* InGa3AlSb5 [Cm], (010) surface, 4.4 Å film: r²SCAN surface energy 0.45 J/m²
* Sr5Ag2In [Fmmm]: HISS density of states within about 0.4 eV of the Fermi level 0.606 states/eV per atom
* Nb2Ti3C5 [R-3m]: r²SCAN lattice constant a 3.110 Å, lattice constant c 37.96 Å
* ordered W0.5Mo0.5Ru2Ir [Amm2], neutral Ir monovacancy (V_Ir), 32-atom cell: r²SCAN density of states within about 0.4 eV of the Fermi level 0.735 states/eV per atom
* ordered Cd0.75Zn0.25Se0.75Te0.25(010) surface [Cm], 4.3 Å film: HSE computed band gap 3.12 eV
* Cs2NiBr5(100) surface [I4mm], 7.5 Å film: PBEsol+SOC largest spin moment on one atom 0.643 μB, largest orbital moment on one atom, in size 0.018 μB
* Nb4V2Mo3(0001) surface [P-3m1], 16.3 Å film: HSE work function 3.95 eV
* CaMgSb(100) surface [I4/mmm], 8.8 Å film: GGA-PBEsol density of states within about 0.2 eV of the Fermi level 0.410 states/eV per atom
* ordered Al0.5Ga0.5SbO4 [Cm]: MACE-MPA-0+D3(BJ) (machine-learned potential) shear modulus (Hill average) 65.14 GPa, Young's modulus (Hill average) 172.6 GPa, highest zone-centre vibration of the computed cell 914.3 cm⁻¹, energy of mixing from GaSbO4 and AlSbO4 in the C2/m structure 3.239 meV/atom, Poisson's ratio (Hill average) 0.325, longitudinal speed of sound in a polycrystal 6.891 km/s
* YIr4Ge6 [I-42m]: GGA-PBEsol elastic constant C33 305.9 GPa, elastic constant C44 77.00 GPa, Poisson's ratio (Hill average) 0.313, longitudinal speed of sound in a polycrystal 4.883 km/s, transverse speed of sound in a polycrystal 2.546 km/s, elastic Debye temperature 326.1 K
* BaAg2SiSe2Te2 [C2], substitutional As impurity at the Se site (As_Se), 1 in 8: r²SCAN+SOC (remark: doubtful: it includes the strain energy of another functional's geometry) substitution energy 1.44 eV
* Ni5Si(10-10) surface [P-62m], 14.7 Å film: GGA-PBEsol work function 4.74 eV